When the Co_i defect in 3C-SiC (q = +1, S = 2/2, without phonon–carrier scattering, n_def = 1×10²⁰ cm⁻³) is calculated with r2SCAN + T-matrix and Boltzmann transport (remark: this method missed its lab check on dopants that give free carriers; the defect's scattering is probably a little low; leaves out scattering by the defect's spin or reorientation), the mean phonon-defect scattering rate (2 THz) is 0.64 ns⁻¹, the mean phonon-defect scattering rate (3 THz) is 7.4 ns⁻¹, the mean phonon-defect scattering rate (4 THz) is 230 ns⁻¹, the mean phonon-defect scattering rate (6 THz) is 140 ns⁻¹, the mean phonon-defect scattering rate (8 THz) is 76 ns⁻¹ and the mean phonon-defect scattering rate (12 THz) is 96 ns⁻¹. When the reaction Mo(N(CH3)2)4(g) + 8 O2(g) → Mo(s) + 8 CO2(g) + 12 H2(g) + 2 N2(g) is calculated with CCSD(T) with measured sublimation enthalpies, the reaction enthalpy at 298 K is -33.63 eV. We ran DFT-r2SCAN on the P_Ge–V_Si pair in zinc-blende Si0.5Ge0.5 (alloy with ordered site occupancy, spin-only moment 0 μ_B at charge state +1, 1 μ_B at charge state 0) (remark: one charge would lose its carrier to a band; such values missed their lab check) and found that its relaxation energy (charge +1, from the geometry of charge 0) is 0.07 eV, its Huang Rhys factor (charge +1, from the geometry of charge 0) is 7.8, its effective phonon energy (charge +1, along the +1/0 configuration coordinate) is 8 meV, its relaxation energy (charge 0, from the geometry of charge +1) is 0.07 eV, its Huang Rhys factor (charge 0, from the geometry of charge +1) is 8.1 and its effective phonon energy (charge 0, along the +1/0 configuration coordinate) is 9 meV. When an ordered monolayer of the alcohol C8H18O (R-OH → RO* + ½ H2, R = octyl) on bare Al(111) is calculated with rev-vdW-DF2 (remark: this kind of calculation missed its lab check), the packing density with the lowest energy per molecule (out of 3.63, 4.15 and 4.84) is 3.63 molecules/nm². We ran RPBE on r2SCAN geometries on K migration by the vacancy mechanism in NbB2 (P6/mmm) (on Nb's site, paired with a vacancy of Nb) (remark: the same calculation in r2SCAN missed its lab check) and found that its activation energy of diffusion at a fixed vacancy concentration is 5.97 eV. We ran DFT-HSE06 on the Re_Ti defect in rutile (TiO2) (charge 0, spin 3/2, about D2h symmetry, nucleus: O with 3 Ti at 1.92 to 2.00 Å, 4.62 Å from the atom with the most spin, mean of 4 alike) and found that its principal ¹⁷O hyperfine value (smallest in size) is 0.03 MHz, its principal ¹⁷O hyperfine value (middle in size) is -0.06 MHz, its principal ¹⁷O hyperfine value (largest in size) is -0.51 MHz and its core-polarization part of the isotropic ¹⁷O hyperfine coupling is 0.04 MHz. When MoO2Br2 adsorbed on Si-terminated tetragonal MoSi2(112) precovered with 6.5 CH3 per nm² (1.24 nm² cell) is calculated with r2SCAN+rVV10//rev-vdW-DF2 (remark: the same calculation in rev-vdW-DF2 missed its lab check on clean surfaces; the surface itself rearranges; the layer rearranges into a higher form than its reference, and a lower one may exist; it may split as it lands; the layer has a lower arrangement that the search missed; may include a further rebuilding of the surface), the adsorption energy (negative if bound) is -1.86 eV. We ran ωB97M-V//ωB97X-D3(BJ) on the reactant complex of the gas-phase ligand exchange WH2Cp2 + AlI3 → WHCp2I + AlHI2 (singlet spin state) (remark: not checked against measurements) and found that its enthalpy at 298 K relative to the separated reactants is -145.7 kJ/mol.